Calculated properties

Compound	Symmetry	System	Method	Theoretical VBM–CBM gap [eV]	lab value
intermetallic Nb₂RhAl₃	P6₃/mmc	-	HSE12	0.00	-
intermetallic Ca₂AuBi	Fm3̄m	(110) surface plane, film thickness 5.3 Å	HSE12	0.62	-
magnesium chromium oxide (MgCrO₃)	R3̄	(101̄1) surface plane, film thickness 8.2 Å	DFT-HSE06	1.19	-
scandium oxide (Sc₂O)	I4₁/amd	(001) surface plane, film thickness 12.0 Å	DFT-HSE06	0.00	-
hafnium zirconium vanadium antimonide (Hf₄Zr₂VSb₂)	Amm2	-	PBEsol+DMFT	0.00	-
intermetallic BaCa₂Mg	P4/mmm	(110) surface plane, film thickness 11.1 Å	WC	0.00	-
Sr2RhGa6	-	(10-10) film, about 10 Å thick (on the ordered crystal's own axes), with In for the outermost Ga	DFT-r2SCAN	0.00	-
barium zinc aluminum silicide (BaZnAlSi₂)	I4̄m2	(100) surface plane, film thickness 4.4 Å	DFT-PBEsol	0.00	-
SrSeO₃	Pnma	(100) surface plane, film thickness 18.7 Å	DFT-HSE06	5.24	-
Sr₄SbBr₅	C2/m	(010) surface plane, film thickness 9.2 Å	optB88-vdW	0.88	-
Fe3Co5	P3m1	(11-20) surface, 3.7 Å film	DFT-HSE06	0.00	-
barium strontium cadmium arsenide (BaSrCdAs₂)	Cmc2₁	(100) surface plane, film thickness 6.7 Å	DFT-HSE06	0.99	-
calcium tin sulfide (Ca₂SnS₄)	Pbam	(100) surface plane, film thickness 10.6 Å	r²SCAN+D3(BJ)	0.94	bulk Ca2SnS4 (orthorhombic): band gap = 2.32 eV
TaRuRhGa	I-4m2	(100) surface, 8.2 Å film	DFT-PBEsol	0.00	-
La₃B₂N₄	-	(100) film, ~7 Å thick, outermost La replaced by Y	DFT-HSE06	0.00	-
Hf2Sn2PtSe10	Cm	sheet, 2 layers	DFT-HSE06	1.44	-
cadmium mercury zinc sulfide (CdHg₄ZnS₆)	Cm	(010) surface plane, film thickness 12.2 Å	DFT-HSE06	1.65	-
Te	Pm3̄m	(110) surface plane, film thickness 11.1 Å	r²SCAN+D3(BJ)+SOC	0.00	bulk Te (helical chains): band gap = 0.33 eV
YAgS2	P-421m	(001) surface, 4.1 Å film	r²SCAN+SOC	2.85	-
intermetallic Mg₂AuSn	P4/mmm	(110) surface plane, film thickness 13.8 Å	DFT-r2SCAN	0.00	-
Po	Pm-3m	-	HSE12	0.00	band gap = 0 eV (metallic, no gap)
cesium beryllium phosphide (Cs₄BeP₂)	R3̄m	(112̄0) surface plane, film thickness 14.9 Å	DFT-HSE06	1.03	-
intermetallic Sc₄PdGa₃	P4/mmm	(110) surface plane, film thickness 9.4 Å	HSE12	0.00	-
intermetallic ZrTiMn₄	P3̄m1	(101̄0) surface plane, film thickness 8.3 Å	DFT-HSE06	0.00	-
intermetallic Ti₄Pd₄Zn	I4/mmm	(001) surface plane, film thickness 7.6 Å	DFT-PBEsol	0.00	-
intermetallic Sr₂MgZnBi₄	I4̄m2	(100) surface plane, film thickness 4.5 Å	DFT-r2SCAN	0.56	-
B27 TiSi	-	(110) surface plane, film thickness 9.5 Å	DFT (LDA)	0.00	bulk TiSi (Pnma): band gap = 0 eV (metallic, no gap)
sodium lithium beryllium arsenide (NaLiBe₂As₂)	P3̄m1	(112̄0) surface plane, film thickness 3.8 Å	DFT-HSE06	2.23	-
Sn2SeS	Pm	-	M06-SX	0.94	-
intermetallic Sc₂MnRh₃	Cmmm	(010) surface plane, film thickness 19.7 Å	DFT-HSE06	0.00	-
TlIO4	I41/a	(001) surface, 12.6 Å film	HISS	4.43	-
barium copper oxide (BaCu₃O₄)	Pm3̄n	-	DFT-r2SCAN	0.00	-